## the gas-phase dissociative electron attachment e⁻ + MoO2(NEt2) → MoO2⁻ + NEt2
B2GP-PLYP-D3(BJ)//ωB97X-D3(BJ) results
remark: not checked against measurements
reaction threshold energy from thermochemistry at 0 K: 2.17 eV

## gas-phase ion-pair formation e⁻ + SiMe → Si⁺ + CH3⁻ + e⁻
r²SCAN-D4//ωB97X-D3(BJ) results
remark: not checked against measurements
reaction threshold energy from thermochemistry at 0 K: 11.25 eV

## dissociative ionization of gaseous AlI3 into AlI2 + I⁺ + 2 e⁻ by electron impact
PBE0-D3(BJ)//ωB97X-D3(BJ) results
remark: not checked against measurements
reaction threshold energy from thermochemistry at 0 K: 13.64 eV

## gas-phase dissociative ionization e⁻ + CHF=CF → CHF + CF⁺ + 2 e⁻, parent molecule: 1,2-difluorovinyl radical
B2GP-PLYP-D3(BJ)//ωB97X-D3(BJ) results
remark: not checked against measurements
reaction threshold energy from thermochemistry at 0 K: 13.72 eV